Computed values

| compound | theory | mean on site force constant (Ag) [N/m] | mean on site force constant (In) [N/m] | mean on site force constant (O) [N/m] |
|---|---|---|---|---|
| 2H-AgInO2 | DFT-r2SCAN | 126 | 267 | 190 |